DFT results

With PET-OMat-S (machine-learned potential), we obtain for Sc4PAsBiSb [Imma] a Hill-averaged shear modulus G_H of 36.62 GPa, a Hill-averaged Young's modulus of 94.21 GPa, a maximum zone-centre phonon frequency ω_max of the modelled cell of 286.7 1/cm, a ΔH_mix relative to Sc4PAsBi2 (Imma) and Sc4PAsSb2 (Imma) of -11.76 meV per atom, a Poisson's ratio (Hill) of 0.286 and a longitudinal wave velocity of the polycrystalline aggregate of 4.683 km/s.
Calculations on gadolinium copper oxide [I4/mmm] with PBEsol+SOC yield a D(E) averaged from about 0.4 eV below to about 0.4 eV above E_F of 0.184 states/eV per atom, a maximum local spin moment of 6.730 Bohr magnetons and a maximum absolute m_orb over all atomic sites of 0.018 Bohr magnetons.
Calculations on a 2D form of MnNiSTe [R3m] (3 layers) with r²SCAN+rVV10 (remark: doubtful) yield a mean NN distance of 2.327 Å, a thickness excluding van der Waals radii of 15.71 Å and an avg. interlayer spacing of 6.233 Å.
With DFT (LDA), we obtain for As(S) (site 3 of 4) in RbNbS3 [Cm] (1 in 18) a M_tot per cell of 1 Bohr magnetons and a maximum local spin moment of 0.474 Bohr magnetons.
Calculations on P(O) (2-fold site) in NaCdVO4 [Cmcm] (1 in 16) with r²SCAN+rVV10 (remark: doubtful: it includes the strain energy of another functional's geometry) yield a substitution energy of 5.5 eV.
Calculations on HfCo6Si6 [P6/mmm] with HSEsol yield a D(E) averaged from about 0.4 eV below to about 0.4 eV above E_F of 0.316 states/eV per atom.
Calculations on the (10-11) facet of HfCo2P2 [P-3m1] (13.9 Å film) with DFT-PBEsol yield a WF of 4.5 eV.
With PBEsol+DMFT, we obtain for Ti6CoCu5 [C2/m] a theoretical E_g of 0.0 eV.
With DFT (r2SCAN), we obtain for Pd substituting for Ir in IrSn2 [Fm-3m] (1 in 8) a unit-cell edge length a of 6.375 Å, a mean dopant–neighbour distance over the 8 closest atoms of 2.793 Å and a change in cell volume per atom of 0.643 %.
With DFT (r2SCAN), we obtain for neutral V(Ga) (site 2 of 3) in Sr4Ga3Ge [Pmm2] (32-atom cell, from the pure elements) a ΔE_f of 1.4 eV.
With optB88-vdW, we obtain for neutral V(Sb) in ordered GaAs0.75Sb0.25 [I-42m] (40-atom cell) (remark: doubtful) a M_tot per cell of 0.484 Bohr magnetons and a maximum local spin moment of 0.049 Bohr magnetons.
Calculations on Cs3H2F [I4/mmm] with PET-MAD-S 1.6 (machine-learned potential) yield a Hill-averaged shear modulus G_H of 8.49 GPa, a Hill-averaged Young's modulus of 20.74 GPa, a C11 of 24.34 GPa, a C12 of 10.49 GPa, a C13 of 2.06 GPa and a C33 of 33.63 GPa.
With hybrid DFT (HSE06), we obtain for a (101) film of VPd3Cu2 (about 13 Å thick ({301} on the underlying tetragonal axes), with Ag for the outermost Cu) a D(E) averaged from about 0.2 eV below to about 0.2 eV above E_F of 0.461 states/eV per atom.
Calculations on Sc2AlInSe6 [Cm] with DFT (LDA) (remark: doubtful: it includes the strain energy of another functional's geometry) yield a ΔH_mix relative to ScInSe3 (Cmc21) and ScAlSe3 (Cmc21) of 6.705 meV per atom.
Calculations on the (11-20) facet of Hf2ZrNbN4 [P-6m2] (7.7 Å film) with MGGAC yield a WF of 4.2 eV.
With DFT (r2SCAN), we obtain for Nb(Ta) (site 5 of 5) in Ta5WTiC7 [R3m] (20% Nb) a unit-cell edge length a of 3.137 Å, a c-axis length of 53.68 Å, a mean dopant–neighbour distance over the 6 closest atoms of 2.241 Å and a change in cell volume per atom of 0.195 %.